Calculated properties

When BiSbS3 [No. 160] is calculated with r2SCAN+rVV10, the ΔE_vac across an isolated layer is 0.11 eV.